formula; space group; system; functional; remark; result
Nb1 V2; No. 227; -; PBEsol; -; E_f -0.04 eV per atom
Al2 Ga1 Mn1 Sb3 Se1; No. 160; -; HSE06; -; net magnetic moment μ 0.00 μ_B/atom
Au1 Ge1 Lu1; No. 216; -; r2SCAN; -; E_f -0.78 eV per atom
LiAuZn2; Fm-3m; (211) surface; r2SCAN; -; work function 4.04 eV
SrC2N4H2; No. 15; -; r2SCANh; -; "theoretical direct gap Eg^dir 5.39 eV; theoretical electronic band gap Eg with SOC included 5.35 eV; theoretical density 2.64 g/cm³; energy above the convex hull of competing phases 86 meV/atom"
Fe2 Ge3 Mn3; No. 193; -; r2SCAN, from the optical spectrum; -; conduction-electron plasma energy 3.17 eV
K2MgSn; P63/mmc; -; HSE06+D3; -; E_f -0.22 eV per atom
Ge1 Te4 Y5; No. 87; (310) face; r2SCAN+rVV10; -; work function 3.15 eV
Ge2 Hf1 N4; No. 166; -; HSE06+D3; -; E_f -0.66 eV per atom
Al1 H3; No. 167; -; Meep, on r2SCAN with the gap of HSE06; -; "WGP extinction ratio at 248 nm 0.3 dB; wire grid polarizer transmission (248 nm) 99 %"
F1 Li5 Te4; No. 82; -; r2SCAN+rVV10; -; "theoretical density 4.38 g/cm³; energy above the convex hull of competing phases 166 meV/atom; atomisation energy per atom 3.08 eV per atom; electronic DOS g(EF) 0.50 per eV per atom"
HfBeGa2; P4/mmm; (212) surface; PBEsol; -; work function 4.31 eV
Cs4 S1 Se3 Te2; No. 1; (101) face; r2SCAN+rVV10; -; surface formation energy 0.28 J/m^2
Ca2 Fe1 H6 Pd1; No. 123; -; r2SCAN; the magnetic order is undecided; net magnetic moment μ 0.07 μ_B/atom
Mg2Re4Si5; Ibam; (011) surface; r2SCAN; -; surface formation energy 1.78 J/m^2
La2Ga3AlN6; P1; (1-10) surface; r2SCAN; -; surface formation energy 1.31 J/m^2